Calculated properties

CdSiPBi (space group I2_12_12_1) by hybrid DFT (HSE06) => ΔE_f 0.0 eV per atom
HfAsBi (space group P4/nmm) by hybrid DFT (HSE06) => ΔE_f -0.3 eV per atom
Ge2Si3C2 (space group R3m) by DFT (LDA) (remark: doubtful: it includes the strain energy of another functional's geometry) => ΔE_f 0.4 eV per atom
HfZrSe2Te2 (space group P2/m) by HSE06+D3(BJ) => ΔE_f -1.3 eV per atom
LaAuGaAl2 (space group Imm2) by MACE-MPA-0 (machine-learned potential) => ΔE_f -0.7 eV per atom
LaZrPd2Sb2 (space group P-3m1) by DFT (LDA) => ΔE_f -1.0 eV per atom
Ga3AlBSb5 (space group Imm2) by PET-MAD-S 1.6 (machine-learned potential) => ΔE_f 0.0 eV per atom
CaCo2SiSb (space group I4mm) by optB88-vdW (remark: doubtful: it includes the strain energy of another functional's geometry) => ΔE_f -0.5 eV per atom
ZnTe (space group P6_422) by DFT (PBEsol) => ΔE_f -0.3 eV per atom [experiment: ZnTe (F-43m): formation enthalpy -119.3 kJ/mol (298 K)]
Ir6Zn3Al2Ga (space group Immm) by hybrid DFT (HSE06) => ΔE_f -0.7 eV per atom
Mg2ZrPt4Ge (space group P4/mmm) by DFT (r2SCAN) => ΔE_f -0.8 eV per atom
Cu2ZnSiS2Se2 (space group Fmm2) by DFT (r2SCAN) => ΔE_f -0.6 eV per atom
Hf2ZrMoSi2 (space group Fmm2) by TM => ΔE_f -0.7 eV per atom
Mg3TiRh4 (space group P4/mmm) by PET-OMat-S (machine-learned potential) => ΔE_f -0.6 eV per atom
TaPt2S3Se3 (space group P3m1) by r²SCAN+rVV10 (remark: doubtful: it includes the strain energy of another functional's geometry) => ΔE_f -0.7 eV per atom
D022 TiAl3 (space group I4/mmm) by PET-OMAD-S (machine-learned potential) => ΔE_f -0.4 eV per atom [experiment: formation enthalpy -142.26 kJ/mol, or -0.36861 eV/atom (298 K)]
Pd5Sn (space group R32) by MACE-MPA-0 (machine-learned potential) => ΔE_f -0.3 eV per atom
RbVF3 (space group Pm-3m) by r²SCAN+D3(BJ) => ΔE_f -3.1 eV per atom
Ga2Al5As4Sb3 (space group R3m) by r²SCAN+D4 (remark: doubtful: it includes the strain energy of another functional's geometry) => ΔE_f -0.4 eV per atom
SrAlSiP3 (space group P2_1) by TPSS (remark: doubtful: it includes the strain energy of another functional's geometry) => ΔE_f -0.7 eV per atom
Zr4V2CN5 (space group P3m1) by PET-OMAD-S (machine-learned potential) => ΔE_f -1.4 eV per atom
MgAg2GeS4 (space group P-42m) by r²SCAN+D3(BJ) => ΔE_f -0.7 eV per atom
YAu3Ge (space group P4mm) by DFT (PBEsol) => ΔE_f -0.5 eV per atom
LiInSSe (space group I2_12_12_1) by SevenNet-0 (machine-learned potential) => ΔE_f -0.9 eV per atom
Rb2ZrCl6 (space group R-3) by DFT (r2SCAN) (remark: doubtful: it includes the strain energy of another functional's geometry) => ΔE_f -2.3 eV per atom
Nb2NiSi2 (space group Immm) by r²SCAN+rVV10 => ΔE_f -0.8 eV per atom
MgCdO2 (space group R3m) by DFT (PBEsol) => ΔE_f -1.8 eV per atom
MoTi4C5 (space group I4/m) by PET-OMAD-S (machine-learned potential) => ΔE_f -0.8 eV per atom
CsSrInCl6 (space group P312) by DFT (r2SCAN) => ΔE_f -2.1 eV per atom
In4P2AsSb (space group I-42m) by PET-OMAD-S (machine-learned potential) => ΔE_f -0.1 eV per atom
BaZnAl3 (space group I4mm) by hybrid DFT (HSE06) => ΔE_f -0.3 eV per atom
Cs2SbO3F (space group I4mm) by PBEsol+D3 => ΔE_f -2.0 eV per atom